Simulation summary

| compound | method | remark | base-10 logarithm of the hole concentration per cm³ | acceptor energy level [eV] | supersaturation (μ − μ_sat) [eV] |
|---|---|---|---|---|---|
| 4H-SiC, doped with 10^20.5 cm⁻³ Al, grown at 2200 °C with anion share 1 and 10^−0.5 bar of hydrogen | r2SCAN | hydrogen from H2 or its compound with the anion, whichever gives it the lower chemical potential | 20.50 | 0.160 | -0.153 |